DFT results

When hexagonal Mg4PBr5 (P-62m) is calculated with PET-OMAD-S (machine-learned potential), the V/N is 28 Å³/atom. We ran rev-vdW-DF2 on orthorhombic Ta5NbN6 (Pmm2) and found that its V/N is 11 Å³/atom. When Ta2W3C2N3 (P3m1) (+0.5% biaxial strain in the (0001) plane) is calculated with DFT-PBE, the V/N is 11 Å³/atom. We ran SevenNet-l3i5 (machine-learned potential) on cubic SrScIr4 (F-43m) (+1.5% biaxial strain in the (001) plane) and found that its V/N is 18 Å³/atom. When orthorhombic GaAlPAs (Pmm2) (+1% biaxial strain in the (001) plane) is calculated with MACE-MPA-0 (machine-learned potential), the V/N is 22 Å³/atom. When orthorhombic Si3C2Ge (Imm2) (-0.8% uniaxial strain along [100]) is calculated with DFT-PBEsol, the V/N is 13 Å³/atom. We ran MACE-MPA-0 (machine-learned potential) on tetragonal AlVAs2Br2 (I-4m2) (+2% biaxial strain in the (001) plane) and found that its V/N is 24 Å³/atom. When LiZnPTe4 (I-4) is calculated with DFT-PBEsol, the V/N is 30 Å³/atom.